Computed values

With r2SCAN+rVV10, we obtain for the reaction SiCl3* + H* → SiCl2* + HCl(g) (elimination from an adsorbed fragment; the group's Cl leaves with the other site's H) at two neighbouring atoms of a step's edge (Si-SiCl3 and Si-H) on otherwise H-terminated Si(001)-(2×1) with nonrebonded SB steps (surface cell area 4.73 nm²) (remark: the path's product lies well above the lowest) a ZPE correction to the reaction energy, with separated products as the final state of -0.09 eV.

With PBEsol on rescaled r2SCAN geometries, we obtain for interstitial C in TiN (Fm-3m) (another low site, C takes a site of N and pushes that atom out, C next to 1 N, host N displaced off the lattice sites, 0.44 Å from the nearest ideal N site) (remark: not checked against measurements) an energy above the r2SCAN most stable configuration, 1-fold N-coordinated C with host N shifted from its lattice positions, ZPE not included of 0.27 eV.

Calculations on Al_Zr–N_O in baddeleyite (ZrO₂) (charge +1, spin 1/2, on the O site with 3 Zr at a mean 2.09 Å, about C1 symmetry, nucleus: O with 3 Zr at 2.11 to 2.23 Å and 1 Al at 2.41 Å, 2.7 Å from the atom with the most spin) with r2SCAN on HSE06 geometries (remark: this charge is never the stable one; in a test radical the isotropic part was over 25% off the all-electron value) yield a ¹⁷O isotropic hyperfine coupling constant of -8.02 MHz and a ¹⁷O dipolar hyperfine coupling T (A∥ = a_iso + 2T) of -4.41 MHz.

With RPBE//rev-vdW-DF2, we obtain for the reaction Rh(CH2CHCHCH2)(Cp)* → Rh(CH2CHCHCH)(Cp)* + H* on Rh(111) precovered with 10.2 O per nm² (1.57 nm² surface supercell) (remark: any barrier to entering the layer is left out) a transition-state level on the energy profile, with the gas-phase reactant as zero of 1.59 eV.